Simulation summary

CuYCaS$_{3}$ [Cmcm, orthorhombic], (0 1 1)-oriented surface, terminated by Cu over S by r2SCAN => occupied surface-state energy referenced to the valence band top 0.96 eV, isotropic surface stress f (tensile positive) 0.2 N/m